DFT results

hybrid DFT (HSE06) run on H_i near the o-Hf0.5Zr0.5O2(100)/a-Al2O3 interface, 3.6 Å deep in the amorphous Al2O3 measured from interface #1, number of bonds: 1 to O for charge +1 e, 2 to Al for charge -1 e (remark: one site in one model; shallow levels aren't counted; includes a wider rearrangement of the stack) finished: stable charge with the Fermi level at the VBM of orthorhombic Hf0.5Zr0.5O2 = 1 e, stable charge with the Fermi level at the CBM of orthorhombic Hf0.5Zr0.5O2 = -1 e